DFT results

Formula, Method, Remark, log10(k_f/s⁻¹) at 200 °C, log10(k_f/s⁻¹) at 300 °C, log10(k_f/s⁻¹) at 400 °C, "log10 of the reverse rate coefficient in s⁻¹ per surface site at 300 °C, for unit coverages of the reacting species"
bond scission in CH₂CH* yielding CH₂C* + H* on Si-terminated TiSi(210) (axes chosen so that b < c < a), harmonic transition-state theory on rev-vdW-DF2, this method missed its lab check on barriers, 5.4, 6.8, 7.8, 8.6